compound & space group & system & functional & remark & phonon-limited resistivity at 300 K [μΩ cm] & measured \\
\hline
Mo$_2$WZr & Fm$\bar{3}$m & - & PBEsol & - & 6.3 & - \\
Ba$_2$O$_6$SbZn & Fm$\bar{3}$m & lattice fixed to that of Ba$_2$MgSbO$_6$ & PBEsol & doubtful & 95.4 & - \\
AgAu$_2$BaCa & I$\bar{4}$m2 & - & r2SCAN & - & 19.7 & - \\
Ag$_2$GePSr & I4mm & - & r2SCAN & - & 16.2 & - \\
Al$_2$NbW$_5$ & P$\bar{4}$m2 & - & PBEsol & - & 24.0 & - \\
AgBa$_2$CaSr & P4/mmm & - & PBEsol & - & 45.4 & - \\
TiZrSb & I4mm & - & PBEsol & - & 45.8 & - \\
PdSrZn$_2$ & R3m & - & r2SCAN & - & 18.2 & - \\
LuRu & Pm-3m & - & r2SCAN & - & 7.1 & - \\
La$_2$NiSi$_3$ & Pmm2 & - & PBEsol & - & 59.2 & - \\
orthorhombic GeNi & - & uniaxial strain ε = -1.5% along [010] & r2SCAN & - & 11.2 & GeNi (Pnma): resistivity = 15 μΩ cm (film) \\
Ti4AuAsC2 & P-6m2 & - & PBEsol & - & 63.0 & - \\